Task: estimate the LAK with a full core hole on r2SCAN geometries result for an O atom (neighbours Ga at 1.84 Å (which has 4 O), Ga at 1.90 Å (4 O), In at 2.11 Å (5 O); 2.45 Å from the defect) at an O vacancy (charge +2; the missing O was bonded to 2 In and 2 Ga; nearest metals Ga at 2.3 Å, In at 2.4 Å, Ga at 2.4 Å, In at 2.4 Å and Ga at 3.3 Å) in amorphous In-Ga mixed oxide with a molar In-to-Ga ratio of 1:2 (remark: such values missed their lab check; a learned potential made the glass).
Answer: O K-edge onset energy relative to that of the same atom in the defect-free cell -0.18 eV and O K-edge XAS centroid shift vs. the same atom in the defect-free structure -0.46 eV

Task: estimate the GGA-PBEsol result for a triangular iridium adatom island (15 atoms) on the (111)-oriented surface of Ir (iridium) [Fm-3m] (unreconstructed, monolayer-high, unfaulted stacking, 6×6 supercell, B-type step edges (triangular microfacets)).
Answer: work function φ 5.11 eV

Task: estimate the PBEsol ΔSCF on r2SCAN+rVV10 geometries result for a Si atom (in C3H9Si; bonded to 3 C, and to O of the surface) of the adsorbed product of the step O-H* + SiMe3(NMe2) → O-SiMe3* + HNMe2 on OH-terminated α-Al<sub>2</sub>O<sub>3</sub>(0001) with terminal and bridging OH densities of 5.1 and 5.1 nm⁻², respectively (at a coverage of 0.73/nm²) (remark: its lab check passed, but had no case like this; the product may have lower forms).
Answer: Si 2p3/2 core ionization energy (relative to the vacuum level of the surface with no adsorbate, calibrated using one experimental peak) 105.65 eV

Task: estimate the ωB97M-V/SMD//B3LYP-D4 result for aqueous-phase Si–N bond breaking by NH<sub>3</sub> in silicon nitride modeled by the Si(NH<sub>2</sub>)<sub>3</sub>-NH<sub>2</sub> cluster (explicit solvation by 3 further H2O, 1 mol dm⁻³ etchant, by an associative mechanism) (remark: this method missed its lab check; ωB97M-V's Si-N barriers are far below those from measured etch rates).
Answer: ΔG‡(25 °C, largest rise from reactants or any earlier minimum) 71.8 kJ mol⁻¹, log10 of the Eyring rate constant per bond (s⁻¹) at 25 °C and 1 M etchant 0.2 and log_10 of the per-bond second-order Eyring rate constant (M⁻¹ s⁻¹) at 25 °C in the dilute limit 0.2

Q: What does r2SCAN+rVV10 give for Nb_6/β-Si<sub>3</sub>N<sub>4</sub>(10-10), NH<sub>2</sub> density 4.5 nm⁻², NH density 4.5 nm⁻² (without surface reaction) (remark: this method missed its lab check; may include a change of the surface itself; rests on an intact structure that is metastable against reacting with the surface; the flat form isn't level)?
A: The energy of the non-flat (heaped or upright) geometry referenced to the flat-lying geometry is -2.01 eV.

Task: estimate the PBEsol on HSE06 geometries result for chromium incorporated on the boron sublattice in zinc-blende boron nitride (charge -1, spin 2, about Cs symmetry, nucleus: B with 4 N at 1.49 to 1.59 Å, 2.6 Å from the atom with the most spin, mean of 4 alike).
Answer: a<sub>iso</sub>(¹¹B) 2.90 MHz, ¹¹B anisotropic hyperfine constant b (A∥ = a + 2b) 1.16 MHz, ¹¹B nuclear quadrupole coupling eQV_zz/h -0.53 MHz and integrated spin magnetization in the atom's Voronoi volume 0.030 electrons

Q: What does HISS give for the Zn interstitial at the a-SiO<sub>2</sub>/a-InGaZnO<sub>4</sub> interface, structural model 2 (z = 0.7 Å into a-SiO<sub>2</sub> (z = 0 at interface 1), nearest bonded atoms 4 O at q = +2 and 4 O at q = 0) (remark: one site in one model; includes a wider rearrangement of the stack; not converged with the cell's size; the same calculation in HSE06 missed its lab check)?
A: The effective correlation energy U (negative for negative-U behavior), charge state +1 is -0.94 eV.

Q: What does GGA-PBEsol give for the band of the Ru-C stretch of CH bonded to two C and Ru (mixed with the antisymmetric Hf-O stretch of O bonded to three Hf and Ru; symmetric Hf-O stretch of O bonded to two Hf and Ru; one mode per cell) at the reacting site after the step O-H* + RuCp2 → O-Ru(C5H5)* + CpH on hydroxylated monoclinic HfO<sub>2</sub>(-111) with terminal and bridging OH densities of 2.3 and 2.3 nm⁻² respectively (computational cell 1.3 nm² in area) (remark: not checked against measurements; the product may have lower forms; less sure, as it couples to atoms that were held)?
A: The per-cell infrared absorption intensity for light polarized normal to the surface is 0.6 km/mol.

Q: What does HSE06-D3(BJ)//r2SCAN+rVV10 give for the reaction O-H* + O-ZnCl* → (O)2Zn* + HCl (later ligand exchange; following O-H* + ZnCl2 → O-ZnCl* + HCl; the grafted Zn is bonded to one O and one OH of the surface) on amorphous SiO2 with 4.1 OH per nm² (1.45 nm² cell) (remark: r2SCAN+rVV10 missed its lab check on barriers; a lower path may exist; may be largely strain; one patch of a glass that a learned potential made; the saddle may be that of another motion)?
A: The activation energy is 1.67 eV, the E<sub>a</sub>,rev (from adsorbed products) is 0.18 eV and the max(E<sub>j</sub> − E<sub>i</sub>) over all states i and later states j of the reaction path, including the desorbed state is 2.02 eV.

Q: What does r²SCAN give for TaSi<sub>2</sub> (tantalum disilicide) [P6<sub>2</sub>22] (C40 structure, (0001)[-12-10] shear, all other stress components relaxed)?
A: The lowest Christoffel eigenvalue ρv² over all propagation directions at 20% shear strain is 19.6 GPa.

Q: What does rev-vdW-DF2 give for CH<sub>2</sub> adsorbate on Rh(111) with a preadsorbed Me-amd density of 2.5 nm⁻² (1.57 nm² cell, Me-amd: N,N'-dimethylacetamidinate) (remark: this method missed its lab check on clean surfaces; the clean surface's cell may differ in width)?
A: The weakening of adsorption relative to the clean surface (positive if weaker) is 0.08 eV.

Task: estimate the LAK ΔSCF on r2SCAN geometries result for an In atom (with a share of the trapped electrons; neighbours O at 2.16, 2.19 and 2.28 Å; nearest metal In at 2.95 Å; 2.47 Å from the defect) at interstitial H (charge -1; as a hydroxyl; nearest metals Zn at 2.4 Å, In at 2.5 Å, In at 2.5 Å, Ga at 2.7 Å and Ga at 2.7 Å) in non-crystalline In–Ga–Zn oxide with [In]:[Ga]:[Zn] = 2:3:1 (remark: not checked against measurements; a learned potential made the glass; metals trap two of the electrons, and in HSE06 such forms are almost never as stable as charge +1; without the cell's charged background, about 0.2 eV higher per unit of positive charge).
Answer: In 3d binding energy relative to the average for indium in the defect-free film -0.32 eV

Q: What does harmonic transition-state theory on RPBE//rev-vdW-DF2 give for the reaction MoOCl3* → MoOCl2* + Cl* on Mo(321) (remark: it probably has a faster way to split; no saddle, as the path falls straight to the products)?
A: The log10(k<sub>1</sub>/s⁻¹), forward step, T = 200 °C is 11.5, the log10(k<sub>1</sub>/s⁻¹), forward step, T = 300 °C is 11.7 and the log10(k<sub>rev</sub>/s⁻¹) at 300 °C, per site at unit coverages is 3.6.

Task: estimate the rev-vdW-DF2 result for the reaction ZrCl<sub>4</sub>* + AlI<sub>2</sub>* → AlClI<sub>2</sub>* + ZrCl<sub>3</sub>* on Al-terminated D023-ZrAl<sub>3</sub>(110) (remark: close to its periodic image, so may depend on the cell's size).
Answer: Zr-Cl bond length in the transition state (breaking bond) 3.46 Å, r(Cl···Al) of the newly forming bond in the transition structure 3.22 Å, imaginary frequency of the transition state (magnitude, rigid slab) 89 1/cm, net QTAIM charge on the adsorbate in the transition state -1.92 e and zero-point vibrational energy correction to the forward reaction barrier -0.02 eV

Q: What does ωB97M-V/SMD//B3LYP-D4 with no outer waters give for aqueous [NiI2(H2O)4] (octahedral, triplet)?
A: The Ni IAO atomic charge is 1.26 e, the average IAO charge per I ligand is -0.79 e, the average net charge per water ligand from IAO population analysis is 0.08 e, the partial charge on the most positive H atom from intrinsic atomic orbital analysis is 0.427 e and the spin density condensed to the nickel atom is 1.72.

Task: estimate the PBEsol ΔSCF on r2SCAN+rVV10 geometries result for an N atom (bonded to 2 C and Si, and to Ru of the surface) of intact adsorbed SiH2(NEt2)2 on Ru(0001), with a quarter layer of O in hcp hollows (2×2) (coverage 0.57 per nm²) (remark: not checked against measurements; partly dissociated, with a bond stretched by over 18%; at best metastable, as a reacted form is lower; a bond of the surface opens).
Answer: core-level N 1s binding-energy shift (relative to N bonded to 2 C and Si in gaseous SiH2(NEt2)2, after adding the adsorbate-free surface's work function) 0.30 eV